In-doped stepped Mo(321) (one dopant atom on the Mo site 0.7 Å below the surface) / rev-vdW-DF2 (remark: run without spin, though it may be magnetic) / Δz of In from the topmost clean-surface atoms (positive outward) -0.04 Å / In displacement from the ideal lattice site 0.73 Å / distance from the indium atom to its nearest molybdenum neighbor 2.84 Å / Bader effective charge of In -0.03 e / maximum host-atom displacement Δr_max 0.13 Å